HSE06 on r2SCAN geometries gives an In atom (bonded to 5 O; 3.85 Å from the defect) at an O vacancy (charge +2; the missing O was bonded to 1 In and 2 Ga; nearest metals Ga at 2.6 Å, In at 2.7 Å, In at 2.9 Å, Ga at 2.9 Å and Ga at 3.5 Å) in In-Ga-O in the amorphous phase (In:Ga at. ratio 2:1) (remark: such values missed their lab check, which had only other elements; a learned potential made the glass; includes a lasting rearrangement of the glass) a quadrupole coupling C_Q of ¹¹⁵In of 118 MHz.